| compound | symmetry | system | theory | remark | E_surf [J m⁻²] |
|---|---|---|---|---|---|
| Y₂Rh₂Zn | C2/c, monoclinic | (010) surface plane, film 10.6 angstroms in thickness | HSEsol | doubtful: it includes the strain energy of another functional's geometry | 1.54 |
| Co₈Al | I4/mmm, tetragonal | (101) surface plane, film 9.4 angstroms in thickness | PBEsol | - | 2.92 |
| FeRhAl₂ | P4/mmm, tetragonal | (110) surface plane, film 4.1 angstroms in thickness | BEEF-vdW | doubtful: it includes the strain energy of another functional's geometry | 1.94 |
| LiNd₂O₃H | Immm, orthorhombic | (010) surface plane, film 3.6 angstroms in thickness | PBEsol+SOC | - | 0.88 |
| RuRhTe₄ | P2₁/c, monoclinic | (001) surface plane, film 12.8 angstroms in thickness | LDA | doubtful: it includes the strain energy of another functional's geometry | 0.86 |
| NbFeP | Pnma | (010) surface, 3.6 Å film | LDA | doubtful: it includes the strain energy of another functional's geometry | 3.17 |
| FeCoZn | I4mm | (100) surface, 11.4 Å film | PBEsol | - | 2.37 |
| CaHgO2 | P63/mmc | (11-20) surface, 5.3 Å film | SOGGA | doubtful: it includes the strain energy of another functional's geometry | 0.64 |
| W₂P₃ | C2/m, monoclinic | (100) surface plane, film 10.4 angstroms in thickness | vdW-DF | doubtful: it includes the strain energy of another functional's geometry | 0.94 |
| Hf2CN4 | P-3m1 | (10-11) surface, 11.3 Å film | PBEsol | - | 1.00 |
| Cs₂OsO₂F₄ | C2/m, monoclinic | (010) surface plane, film 12.6 angstroms in thickness | vdW-DF-cx | doubtful: it includes the strain energy of another functional's geometry | 0.42 |
| Co₂Pd₃ | R-3m, rhombohedral | (10-11) surface plane, film 9.2 angstroms in thickness | r2SCAN | - | 1.78 |
| Sc3CuAl2 | P4/mmm | (101) surface, 6.1 Å film | vdW-DF3-opt2 | doubtful: it includes the strain energy of another functional's geometry | 1.62 |
| Ba₈ZnGa₂ | C2/m, monoclinic | (110) surface plane, film 11.0 angstroms in thickness | PBEsol | - | 0.48 |
| K₂Pd₂CoS₄ | Fmmm, orthorhombic | (110) surface plane, film 7.9 angstroms in thickness | LDA | doubtful: it includes the strain energy of another functional's geometry | 0.94 |
| C40 vanadium disilicide | - | (11-20) surface plane, film 5.3 angstroms in thickness | PBEsol | - | 2.50 |
| CdHg₃Te₄ | R3m, rhombohedral | (11-20) surface plane, film 9.2 angstroms in thickness | r2SCAN | - | 0.16 |
| RuCoNi2 | R-3m | (11-20) surface, 3.8 Å film | r2SCAN | doubtful: it includes the strain energy of another functional's geometry | 2.45 |
| FeCo₂Pt | P4mm, tetragonal | (110) surface plane, film 5.6 angstroms in thickness | HSEsol | doubtful: it includes the strain energy of another functional's geometry | 2.21 |
| delafossite copper gallium oxide | - | (10-10) surface plane, film 6.9 angstroms in thickness | PBEsol | - | 1.78 |
| Mg₄PtPdGe₂ | P-6m2, hexagonal | (11-20) surface plane, film 8.8 angstroms in thickness | HSE06 | doubtful: it includes the strain energy of another functional's geometry | 0.94 |
| VCrMnSi | F-43m, cubic | (110) surface plane, film 6.0 angstroms in thickness | r2SCAN | doubtful | 2.29 |
| Zr₄Al | I4/m, tetragonal | (110) surface plane, film 9.9 angstroms in thickness | PBEsol | - | 2.08 |
| PtNiZn₃ | C2/c, monoclinic | (001) surface plane, film 6.4 angstroms in thickness | r2SCAN | - | 1.34 |
| PbSn₂Te₃ | Immm, orthorhombic | (100) surface plane, film 4.5 angstroms in thickness | PET-MAD-S 1.6 (machine-learned potential) | - | 0.20 |
| SrAu₂P | I-4m2, tetragonal | (100) surface plane, film 8.7 angstroms in thickness | HSE06 | doubtful: it includes the strain energy of another functional's geometry | 0.74 |
| Ti₃Mo₅ | C2/m, monoclinic | (010) surface plane, film 9.0 angstroms in thickness | r²SCAN+D3(BJ)-ATM | - | 2.74 |
| Cu2SiS2Se | Imm2 | (010) surface, 11.0 Å film | mBEEF | doubtful: it includes the strain energy of another functional's geometry | 0.23 |
| Ag8As | I4/mmm | (100) surface, 8.7 Å film | r2SCAN | - | 0.96 |
| Sn₃P₄ | R-3m, rhombohedral | (11-20) surface plane, film 6.1 angstroms in thickness | r2SCAN | - | 0.54 |
| CdGeTeO₆ | P312, trigonal | (11-20) surface plane, film 5.1 angstroms in thickness | r²SCAN+rVV10 | - | 1.54 |
| CdGaAsS | R3m, rhombohedral | (11-20) surface plane, film 12.1 angstroms in thickness | HSE06 | - | 0.50 |